First-principles data

With GFN1-xTB (tight binding), we obtain for silicon on the boron site (site 1 of 2) in GaB<sub>4</sub>P<sub>5</sub> [Imm2] (1 in 12) a calculated widest DOS gap near the Fermi level E<sub>F</sub> of 0.647 eV and a calculated occupied-unoccupied gap of 0.000 eV.